Calculations on a Zn atom (bonded to 4 O; to 5 O without the defect; 2.16 Å from the defect) at an O vacancy holding one H (charge +1; as H on metal; the missing O was bonded to 1 Ga and 2 Zn; nearest metals Ga at 1.7 Å, Zn at 2.2 Å, Zn at 2.3 Å, Ga at 3.2 Å and Ga at 3.4 Å) in InGaZnO4 (amorphous) with DFT (r2SCAN) (remark: not checked against measurements; a learned potential made the glass; without the cell's charged background, about 0.2 eV higher per unit of positive charge; with the core hole its sign may differ) yield a ΔEB(Zn 1s, initial state) with respect to the pristine-film Zn average of -0.10 eV and an initial-state zinc 1s core-electron binding energy minus that of the same atom without the defect of 0.51 eV.